A surface Ru atom (bonded to 6 Al and 4 Ru, and to S of the adsorbate; 0.2 Å above the adsorbate-free surface's top heavy atom) beside reacted SF6 (split into F3S (on Ru), 2 × F (on Al and Ru) and F (on Al)) on clean RuAl(110) (coverage 1.00 per nm²) was studied in PBEsol ΔSCF on r2SCAN+rVV10 geometries (remark: its lab check passed, but had no case like this; other products may be lower), where its Ru 3d5/2 chemical shift referenced to the substrate's own Ru 3d5/2 line equals 0.75 eV.